Simulation summary

AlHMe2 adsorbed on Ru(0001), with a quarter layer of O in hcp hollows (2×2), coverage 0.99 per nm², intact
functional: rev-vdW-DF2
remark: partly dissociated, with a bond stretched by over 18%; at best metastable, as a reacted form is lower in r2SCAN+rVV10
min. d(H–Ru), adsorbate H to surface Ru: 1.68 Å